PdIn2 in Fm-3m, No. 225, (1 1 0) slab
functional: r2SCAN+rVV10
surface energy: 1.10 J/m²

CdInPS in R3m, No. 160
functional: HSE06+D3
calculated band gap: 1.68 eV

ScAu2 in I4/mmm, No. 139, (1 1 2) slab
functional: r²SCAN
work function: 3.51 eV

Cu2ScTe3 in C2/m, No. 12
functional: r²SCAN
volume: 25.2 Å³ per atom

Sc2GeSe4 in Fd-3m, (310) surface
functional: r²SCAN
surface energy: 0.49 J/m²

LiCo4O8 in R-3m, No. 166, (0001) slab
functional: r²SCAN
surface energy: 0.27 J/m²

strontium zirconate in R3m, No. 160
functional: r2SCAN+rVV10
density: 5.31 g/cm³
energy above competing phases: 53 meV/atom
cohesive energy: 6.90 eV/atom
observed: SrZrO3 (Pnma): density = 5.45 g/cm³

Er2NiCu in Amm2, No. 38
functional: r²SCAN
energy of formation: -0.38 eV per atom

ScTiN2 in C2/m, No. 12, spin-restricted
functional: r²SCAN
energy of formation: -2.05 eV per atom

Bi2In2Se5 in P3m1, No. 156
functional: HSE
calculated least direct gap: 0.81 eV

Cu2InGaO4 in P-3m1, No. 164
functional: the study of doping limits (r2SCAN, against HSE06's band edges)
n-type doping limit below the conduction-band bottom: 0.77 eV
p-type doping limit above the valence-band top: -0.45 eV

Mg11Zn24SnO36 in Fmm2, No. 42
functional: r2SCANh
calculated band gap: 1.45 eV

Ca2Bi in I4/mmm, No. 139
functional: r²SCAN
net moment: 0.00 μB per atom

Zr3Sb in I-4, No. 82
functional: r²SCAN
density: 7.07 g/cm³
cohesive energy: 5.48 eV/atom
states at Fermi level: 0.597 per eV per atom

Ba8SrCa7Mo8F56 in P1, (001) surface
functional: r2SCAN+U
surface energy: 0.52 J/m²

GaSiTe in R-3m
functional: DD-r2SCANH with spin-orbit coupling
excess of the least direct gap over the band gap by DD-r2SCANH: 0.46 eV

Pd5SnSi in P4/mmm, No. 123
functional: r²SCAN
shear modulus: 66 GPa
Young's modulus: 176 GPa

BaCu2Te2 in Pnma, elements: Cu and Te
functional: r2SCAN+rVV10
energy of the cheapest swap of Cu and Te: 3.68 eV

CsMo3Se3 in P63/m
functional: r²SCAN
calculated band gap: 0.00 eV

cadmium orthosilicate in Pnma, No. 62
functional: r2SCAN+rVV10
calculated band gap: 2.26 eV

SrPbGeO4 in P212121, No. 19
functional: r²SCAN
net moment: 0.00 μB per atom

CaNi2As2 in I4/mmm, No. 139, (1 0 3) slab
functional: RPBE
remark: on (103), O next to Ca, H to As
barrier to splitting gaseous H2O in RPBE: 0.46 eV
barrier to splitting adsorbed H2O in RPBE: 0.94 eV
transition-state energy for splitting H2O in RPBE: 0.46 eV
energy of H2O's fragments side by side in RPBE: 0.27 eV

SbSiTe3 in R-3, No. 148
functional: r2SCAN+rVV10
energy of formation: -0.14 eV per atom

CaSbS2Br in Pnma
functional: r2SCAN+rVV10
energy of formation: -1.34 eV per atom